Calculated properties

With transition-state theory on optB88-vdW//r²SCAN+rVV10 (no better than guessing on published processes), we obtain for the initial uptake of bis(acetylacetonato)dioxomolybdenum with no inhibitor on bare Mo(110) versus β-Si3N4(0001) with 6.0 OH and 6.0 NH per nm² (precursor at 10 Pa) (remark: r2SCAN+rVV10 missed its lab check on sticking probabilities; first steps on ideal surfaces, not a film's selectivity; the slab has a lower form; this approach missed its lab check on selectivity; uptake on Mo(110) may be too high) a log10 of the uptake rate ratio, Mo(110) versus hydroxyl-terminated Si3N4, 150 °C of 0.0, a log10 of the uptake rate ratio, Mo(110) versus hydroxyl-terminated Si3N4, 250 °C of 0.0 and a log10 of the uptake rate ratio, Mo(110) versus hydroxyl-terminated Si3N4, 350 °C of 0.5.